DFT results

Q: What does RPBE//rev-vdW-DF2 give for the reaction Ru(cod)(CO)3* → Ru(CO)3* + cod* on Ru(0001) (cod: 1,5-cyclooctadiene)?
A: The ETS relative to the gas-phase reactant is 0.88 eV.

Q: What does r2SCAN+rVV10//rev-vdW-DF2 give for the dissociation of adsorbed NH3 into adsorbed NH2 and H on F-precovered Mo(110) (7.1 F atoms per nm²) (periodic surface cell of 1.12 square nanometres) (remark: the same calculation in rev-vdW-DF2 missed its lab check on clean surfaces' barriers; the barrier may be too high, as the path starts above the reactants' lowest state; the layer rearranges into a higher form than its reference, and a lower one may exist; any barrier to entering the layer is left out)?
A: The ETS relative to the gas-phase reactant is -0.27 eV.